Simulation summary

Eu2YAl6Ge6 (space group P-31m) | r2SCAN | calculated E_g 0.00 eV
Ga₂BP₂As (space group No. 119) | HSE06 | calculated E_g 1.19 eV
Rb₂SnH₅F (space group No. 107) | optPBE-vdW | calculated E_g 1.94 eV
NaGaBi (space group No. 12), +1.2% shear deformation between [100] and [010] | TASK | calculated E_g 0.00 eV
Sr₂MgTe₃ (space group No. 164), P3m1 chemical order, 17% hetero-pairs | DD-r²SCANH | calculated E_g 2.35 eV
Ti6GaSi (space group P-6m2) | HSE06 | calculated E_g 0.00 eV
BiTaO₄ (space group No. 52) | HSEsol | calculated E_g 4.32 eV [observed: BiTaO4 (phase not stated): band gap 2.6 eV]
Pd₅Ag₂Te (space group No. 107), +2.4% uniaxial deformation along [001] | PBEsol | calculated E_g 0.00 eV